unmodified copper (100), ordered monolayer of the carboxylic acid C9H18O2 (R-COOH → RCOO* + ½ H2, R = octyl), Γ = 3.94 molecules nm⁻², 1/cell; rev-vdW-DF2 (remark: not checked against measurements); SAM formation energy per molecule vs the unfunctionalized surface and gas-phase precursor (negative if exothermic) -1.52 eV; ΔE_rxn per unit area (vs uncoated surface + gas, negative if exothermic) -6.0 eV/nm²; surface work function prior to functionalisation 4.82 eV
alpha-phase Al2O3 with a clean exposed (0001) plane, ordered monolayer of the amine C6H7N (R-NH2 → RNH2*, R = phenyl), Γ = 3.41 molecules nm⁻², 2/cell; r2SCAN+rVV10 on rev-vdW-DF2 geometries (remark: not checked against measurements); SAM formation energy per molecule vs the unfunctionalized surface and gas-phase precursor (negative if exothermic) -1.98 eV
bare (100) surface of TiN, ordered monolayer of the carboxylic acid C9H18O2 (R-COOH → RCOO* + ½ H2, R = octyl), Γ = 3.74 molecules nm⁻², 1/cell; optB88-vdW on rev-vdW-DF2 geometries (remark: not checked against measurements); SAM formation energy per molecule vs the unfunctionalized surface and gas-phase precursor (negative if exothermic) -3.31 eV
bare Cu2O(111), ordered monolayer of the phosphonic acid C12H24F3O3P (R-PO(OH)2 → RPO3H* + H*, R = 12,12,12-trifluorododecyl, H* on a surface anion), 3.23 molecules per nm², 1 per cell; optB88-vdW on rev-vdW-DF2 geometries (remark: not checked against measurements; a non-stoichiometric surface may be more stable; includes a rearrangement of the surface); SAM formation energy per molecule vs the unfunctionalized surface and gas-phase precursor (negative if exothermic) -3.67 eV
clean (-111) surface of monoclinic HfO2, ordered monolayer of the thiol C6HF5S (R-SH → RS* + H*, R = pentafluorophenyl, H* on a surface anion), Γ = 2.29 molecules nm⁻², 1/cell; r2SCAN+rVV10 on rev-vdW-DF2 geometries (remark: not checked against measurements); SAM formation energy per molecule vs the unfunctionalized surface and gas-phase precursor (negative if exothermic) -2.43 eV
unmodified molybdenum (110), ordered monolayer of the alkyne C6H10 (R-C≡CH → RCC* + ½ H2, R = butyl), Γ = 4.09 molecules nm⁻², 2/cell; optB88-vdW on rev-vdW-DF2 geometries (remark: not checked against measurements); SAM formation energy per molecule vs the unfunctionalized surface and gas-phase precursor (negative if exothermic) -3.56 eV
bare W(110), ordered monolayer of the thiol C6H5F9S (R-SH → RS* + ½ H2, R = 1H,1H,2H,2H-perfluorohexyl), 2.36 molecules per nm², 1 per cell; optB88-vdW on rev-vdW-DF2 geometries (remark: not checked against measurements); SAM formation energy per molecule vs the unfunctionalized surface and gas-phase precursor (negative if exothermic) -2.99 eV
unmodified cobalt (0001), ordered monolayer of the phosphonic acid C11H25O3P (R-PO(OH)2 → RPO3H* + ½ H2, R = undecyl), Γ = 4.76 molecules nm⁻², 1/cell; r2SCAN+rVV10 on rev-vdW-DF2 geometries (remark: not checked against measurements); SAM formation energy per molecule vs the unfunctionalized surface and gas-phase precursor (negative if exothermic) -2.70 eV; surface work function prior to functionalisation 5.12 eV
anatase-type TiO2 with a clean exposed (101) plane, ordered monolayer of the thiol C8H18S (R-SH → RS* + H*, R = octyl, H* on a surface anion), Γ = 5.17 molecules nm⁻², 2/cell; rev-vdW-DF2 (remark: not checked against measurements; protons moved, so the layer isn't quite the equation's product); SAM formation energy per molecule vs the unfunctionalized surface and gas-phase precursor (negative if exothermic) -1.33 eV; ΔE_rxn per unit area (vs uncoated surface + gas, negative if exothermic) -6.9 eV/nm²
bare GaN(10-10), ordered monolayer of the thiol C12H26S (R-SH → RS* + H*, R = dodecyl, H* on a surface anion), 2.43 molecules per nm², 2 per cell; rev-vdW-DF2 (remark: not checked against measurements); SAM formation energy per molecule vs the unfunctionalized surface and gas-phase precursor (negative if exothermic) -3.57 eV; ΔE_rxn per unit area (vs uncoated surface + gas, negative if exothermic) -8.7 eV/nm²
unmodified ruthenium (0001), ordered monolayer of the thiol C11H25NS (R-SH → RS* + ½ H2, R = 11-aminoundecyl), Γ = 4.54 molecules nm⁻², 2/cell; optB88-vdW on rev-vdW-DF2 geometries (remark: not checked against measurements); SAM formation energy per molecule vs the unfunctionalized surface and gas-phase precursor (negative if exothermic) -3.43 eV
α-quartz SiO2(0001) with 9.7 geminal silanols per nm², ordered monolayer of the aminosilane C15H35NSi (O-H* + R-SiMe2(NMe2) → O-SiMe2R* + HNMe2, R = undecyl), 1.95 molecules per nm², 2 per cell; r2SCAN+rVV10 on rev-vdW-DF2 geometries (remark: not checked against measurements); SAM formation energy per molecule vs the unfunctionalized surface and gas-phase precursor (negative if exothermic) -1.28 eV
clean (001) surface of monoclinic WO3, ordered monolayer of the phosphonic acid C18H39O3P (R-PO(OH)2 → RPO3H* + H*, R = octadecyl, H* on a surface anion), Γ = 1.84 molecules nm⁻², 1/cell; rev-vdW-DF2 (remark: not checked against measurements; protons moved, so the layer isn't quite the equation's product); SAM formation energy per molecule vs the unfunctionalized surface and gas-phase precursor (negative if exothermic) -3.29 eV; ΔE_rxn per unit area (vs uncoated surface + gas, negative if exothermic) -6.1 eV/nm²
4H-SiC(0001), with one OH on each top Si atom, ordered monolayer of the silanetriol C18H40O3Si (O-H* + R-Si(OH)3 → O-Si(OH)2R* + H2O, R = octadecyl), Γ = 3.49 molecules nm⁻², 2/cell; rev-vdW-DF2 (remark: not checked against measurements; on the hexagonally stacked one of this polytype's two terraces; the silanes aren't cross-linked; a proton has passed between the heads, so the equation gives their average form); SAM formation energy per molecule vs the unfunctionalized surface and gas-phase precursor (negative if exothermic) -1.86 eV; ΔE_rxn per unit area (vs uncoated surface + gas, negative if exothermic) -6.5 eV/nm²
clean (-111) surface of monoclinic ZrO2, ordered monolayer of the phosphonic acid C12H27O3P (R-PO(OH)2 → RPO3H* + H*, R = dodecyl, H* on a surface anion), Γ = 2.25 molecules nm⁻², 1/cell; optB88-vdW on rev-vdW-DF2 geometries (remark: not checked against measurements; protons moved, so the layer isn't quite the equation's product); SAM formation energy per molecule vs the unfunctionalized surface and gas-phase precursor (negative if exothermic) -4.63 eV
bare Ta(110), ordered monolayer of the phosphonic acid C4H11O3P (R-PO(OH)2 → RPO3H* + ½ H2, R = butyl), 4.35 molecules per nm², 1 per cell; rev-vdW-DF2 (remark: not checked against measurements); SAM formation energy per molecule vs the unfunctionalized surface and gas-phase precursor (negative if exothermic) -3.31 eV; ΔE_rxn per unit area (vs uncoated surface + gas, negative if exothermic) -14.4 eV/nm²; surface work function prior to functionalisation 5.03 eV